DFT results

Crystal; Space group; Case; Functional; Remark; Result
AlInP2; P-4m2; Mg-for-Al substitution (Mg_Al), chemical potentials referenced to the elemental phases; r2SCAN with HSE06 band edges; not checked against measurements; "formation energy with Fermi level in mid gap 0.30 eV; most stable charge with Fermi level in mid gap -1 e"
ruthenium (Ru); Fm-3m; pulled along [100] under a steady isostatic pressure of 4 GPa, otherwise free to deform, stress and strain zeroed after pressurization; r2SCAN meta-GGA; past the first instability in r2SCAN; "strain enthalpy (at 22.5% tensile strain) 569.9 meV/atom; strain enthalpy (at 25% tensile strain) 667.1 meV/atom; strain enthalpy (at 27.5% tensile strain) 762.6 meV/atom; strain enthalpy (at 30% tensile strain) 856.9 meV/atom; strain enthalpy (at 32.5% tensile strain) 948.3 meV/atom"
SrZrO3 (perovskite, 8 f.u.) with 1 Y-for-Zr and 1 Ta-for-Zr substitutions; -; most stable of the configurations tested, unstressed P-1 structure; DFT (PBEsol); not checked against measurements; calculated band gap 3.13 eV
amorphous In-Ga-Zn-O (In:Ga:Zn = 1:2:1); -; "O atom (bonded to 1 In and 2 Ga; to 1 In, 2 Ga and 1 Zn without the defect; 3.48 Å from the defect) at interstitial H (charge -1; as a hydroxyl; nearest metals Zn at 2.2 Å, Ga at 2.2 Å, In at 2.7 Å, Zn at 2.8 Å and Ga at 3.1 Å)"; r2SCAN meta-GGA; "such values missed their lab check; a learned potential made the glass; metals trap two of the electrons, and in HSE06 such forms are almost never as stable as charge +1"; "quadrupole coupling C_Q of ¹⁷O 5.52 MHz; field-gradient asymmetry η 0.40"
In-Zn-O in the amorphous phase (In:Zn at. ratio 1:5); -; "O atom (bonded to 1 In and 3 Zn; 3.89 Å from the defect) at interstitial H (charge -1; as H on metal; nearest metals Zn at 1.7 Å, Zn at 1.7 Å, Zn at 2.9 Å, Zn at 3.1 Å and Zn at 3.2 Å)"; r2SCAN meta-GGA; "not checked against measurements; a learned potential made the glass; usually not the lowest form at this charge; without the cell's charged background, about 0.2 eV higher per unit of positive charge; with the core hole its sign may differ"; "initial-state O 1s binding-energy shift (relative to its element's mean in the defect-free film) 0.59 eV; initial-state O 1s binding-energy shift (relative to the same atom without the defect) 0.14 eV"
the gas-phase ion-pair formation e⁻ + TeMe(NHtBu) → TeMe⁻ + NHtBu⁺ (rearranged) + e⁻; -; -; PBE0-D3(BJ)//ωB97X-D3(BJ); not checked against measurements; thermochemical threshold energy at 0 K 5.31 eV
TiN; Fm-3m; Os migration by the vacancy mechanism, on Ti's site, paired with a vacancy of Ti; PBEsol on r2SCAN geometries; "not checked against measurements; activation energies built on it missed their lab check"; "migration barrier (in all three dimensions) 3.77 eV; top of the highest hop in which the guest moves (above the lowest guest-vacancy pair) 3.77 eV"
aqueous cleavage of the Si-O bond of Si(OH)2-O in the ring Si(OH)2O(SiH2O)3 (a cluster model of SiO2) by HO2⁻ (keeping its O-O bond); -; 3 additional explicit water molecules, 1 M etchant, associative mechanism; B3LYP-D4/C-PCM; this method missed its lab check; Gibbs energy rise at 25 °C (between the two points that set ωB97M-V's barrier) 75.3 kJ/mol
freestanding Al2O3 thin film with (001) surfaces and 6 cation layers derived from the bulk θ structure (C2/m); -; (2×1) cell, 1 groups of 3 O, each group replaced by 2 N, on each face per 34 Å² cell, indexed on a 11.8 × 2.9 × 5.6 Å cell; r2SCAN+rVV10; not checked against measurements; "change from the bulk in the spacing between cation layers 1 and 2 (counted from the surface, mean of both faces) -5.7 %; change from the bulk in the spacing between cation layers 2 and 3 (counted from the surface, mean of both faces) 0.3 %; change from the bulk in the spacing between cation layers 3 and 4 (counted from the surface, mean of both faces) 0.5 %"
antiferrodistortive strontium titanate; -; Au-for-Ti substitution (Au_Ti), total magnetic moment 1 μB for q = -2 and 0 μB for q = -3; DD-r2SCAN; "one charge is never the lowest (negative U); depends on the cell's size; may include a distortion of the host itself"; "transition level above valence band (-2/-3) 2.51 eV; transition level below conduction band (-2/-3) 1.24 eV"
bare ZrO2(-111) in the monoclinic phase; -; "reaction ZnEt* → Zn* + Et* (further dissociation; following ZnEt2 → ZnEt* + Et*; the grafted Zn is bonded to one O of the surface), surface cell area 1.33 nm²"; r2SCAN+rVV10; -; "length of the new C-Zr bond in the product 2.39 Å; length of the new Zn-O bond in the product 1.88 Å"
the reactant complex of the gas-phase ligand exchange AlH(CH3)2 + Si(CH3)3(N(CH3)2) → Al(N(CH3)2)(CH3)2 + SiH(CH3)3; -; singlet; ωB97X-D3(BJ); -; "Si-H distance (bond that the reaction forms) 3.15 Å; Si-H Mayer bond order (bond that the reaction forms) 0.03"